Calculated properties

Within r2SCAN meta-GGA, Li₃OsCl₈ in C222, orthorhombic is found to have a conduction-band density-of-states effective mass of 5.9 m_e, a CB effective density of states at room temperature of 3.6e+20 per cm³, an energy difference from the first conduction band to the next with the same spin of 0.09 eV, an effective mass of a hole (m*_h) of 3.6 m_e, a m_h* (DOS) of 6.9 m_e and an effective density of states for holes at room temperature of 4.5e+20 per cm³.

Within r2SCAN+rVV10, K₂TeS₄ in C2/m, monoclinic is found to have a mean net atomic charge of K from Bader analysis of 0.82 e, a mean net atomic charge of Te from Bader analysis of 0.52 e and a mean net atomic charge of S from Bader analysis of -0.54 e.

Within r2SCAN meta-GGA, Heusler UNi₂In is found to have an average QTAIM atomic volume of U of 19.7 Å3, an average QTAIM atomic volume of Ni of 15.2 Å3 and an average QTAIM atomic volume of In of 18.2 Å3.

CoBr₂·2H₂O in C2/m, monoclinic was studied in r2SCAN+U+rVV10, where its total magnetic moment per atom equals 0.00 Bohr magnetons per atom.

Within r2SCAN meta-GGA, V₆C₃N in R3, rhombohedral is found to have a bulk elastic modulus of 281 GPa.

Within r2SCAN+rVV10, La₆SnS₅ in C2/m, monoclinic is found to have a mean atomic volume of 27.0 Å3/atom.

Within r2SCAN meta-GGA, Sr₃YB₂₄ in Pmmm, orthorhombic is found to have a mean net atomic charge of Sr from Bader analysis of 1.52 e, a mean net atomic charge of Y from Bader analysis of 2.01 e and a mean net atomic charge of B from Bader analysis of -0.27 e.

Within r2SCAN meta-GGA, Heusler Ni₂MnSb in Fm3̄m, cubic is found to have a Ni 3d partial density of states at the Fermi level per eV per Ni atom of 0.52, a Mn 3d partial density of states at the Fermi level per eV per Mn atom of 0.39, a Sb 5s partial density of states at the Fermi level per eV per Sb atom of 0.055 and a Sb 5p partial density of states at the Fermi level per eV per Sb atom of 0.32.